Simulation summary

When Ca2Bi10O17 (P1) is calculated with r²SCAN, the electronic permittivity by r2SCAN is 5.40.
In the lab, ZrS2 (P-3m1) shows an electronic permittivity of 9.23 (CdI2 type, in the basal plane, 298 K, infrared reflectance). We ran r²SCAN on 1T-ZrS2 (P-3m1) and found that its electronic permittivity by r2SCAN is 8.09.
When AlNaSiO4 (P2_13, No. 198) is calculated with r²SCAN, the electronic permittivity by r2SCAN is 2.23.
When BiAsO4 (P21/c) is calculated with r²SCAN, the electronic permittivity by r2SCAN is 4.55.
We ran r²SCAN on ScCa2SbO6 (P2_1/c, No. 14) and found that its electronic permittivity by r2SCAN is 3.88.
We ran r²SCAN on InSiSe3 (P-31m, No. 162) and found that its electronic permittivity by r2SCAN is 7.69.
We ran r²SCAN on SnSr2 (Pnma, No. 62) and found that its electronic permittivity by r2SCAN is 13.38.
When AlIn3Sb4 (P-43m, No. 215) is calculated with r²SCAN, the electronic permittivity by r2SCAN is 13.34.